DFT results

[r2SCAN+rVV10 with HSE06 band edges] TlSe(110) (I4/mcm)/InGa3N4(010) (Cm) [wurtzite (11-20)] interface: valence band offset ΔE_v (positive if lower in InGa3N4) = 0.886 eV, conduction band offset ΔE_c (positive if lower in InGa3N4) = -0.779 eV
[r2SCAN+rVV10] P21/c ZrO2(110) on P-1 HfZrO4(110) [baddeleyite (110)]: interface separation energy = 3.50 J/m2, shortest nearest-neighbor distance across the interface = 2.05 angstrom, interface dipole potential = -0.0397 eV
[r2SCAN+rVV10 with HSE06 band edges] ScPt(110) (Pm-3m)/InF3(10-11) (R-3c) interface (remark: this method failed a lab check: a barrier's change between two metals on one substrate): electron barrier height = 0.135 eV, hole barrier height = 6.30 eV
[r2SCAN] Zn2Mn3Cr3VSbS8 in P31m (remark: the magnetic order is undecided): magnetic moment per atom = 0.00 Bohr magnetons per atom
[r2SCAN+rVV10 with HSE06 band edges] BiOBr(001) (P4/nmm)/BiCuS2(001) (Pnma) interface: valence band offset ΔE_v (positive if lower in BiCuS2) = -1.83 eV, conduction band offset ΔE_c (positive if lower in BiCuS2) = -0.239 eV
[r2SCAN] MgZr3N in Cmcm, (001) surface: E_surf = 1.59 J/m2
[r2SCAN] YPt2O4 in No. 88: formation energy from the elements = -1.82 eV/atom
[r2SCAN+rVV10 with HSE06 band edges] PbClF(001) (P4/nmm)/CdTe(100) (F-43m) interface: valence band offset ΔE_v (positive if lower in CdTe) = -2.94 eV, conduction band offset ΔE_c (positive if lower in CdTe) = 0.0590 eV
[r2SCAN+rVV10] film of Ir(100) (Fm-3m) on HoMg(100) (Pm-3m), lattice match 3: interface separation energy = 5.26 J/m2, shortest nearest-neighbor distance across the interface = 2.84 angstrom, ΔΦ (Ir relative to HoMg) = 2.72 eV
[r2SCAN+rVV10 with HSE06 band edges] Ti3AlN(100) (Pm-3m)/MgAl2O4(100) (Fd-3m) interface (remark: this method failed a lab check: a barrier's change between two metals on one substrate): electron barrier height = 2.70 eV, hole barrier height = 4.57 eV
[r2SCAN+rVV10 with HSE06 band edges] Si3Ge(112) (P-4m2) [diamond structure (110)]/InGaP2(112) (P-4m2) [zincblende (110)] interface: valence band offset ΔE_v (positive if lower in InGaP2) = 0.371 eV, conduction band offset ΔE_c (positive if lower in InGaP2) = -0.585 eV
[r2SCAN+rVV10 with HSE06 band edges] Co2FeAl(110) (Fm-3m)/MoO3(100) (Pnma) interface (remark: this method failed a lab check: a barrier's change between two metals on one substrate): electron barrier height = 0.223 eV, hole barrier height = 2.98 eV